## Au2NbTa (space group P4/mmm)
PBEsol results
lowest optical phonon at the zone centre (negative if imaginary): 91.96 cm⁻¹
resistivity from phonons at 300 K (in the basal plane): 12.26 μΩ cm
resistivity from phonons at 300 K (along c): 21.69 μΩ cm
electron-phonon coupling constant λ: 0.532
electrons' mean free path at 300 K: 6.202 nm